{"compound": "CdHg5Te6", "space_group": "P1, #1", "system": "Au_Hg (site 3 of 5), 1 in 10", "method": "HSE06 hybrid DFT", "theoretical energy gap between occupied and unoccupied states [eV]": 0.000}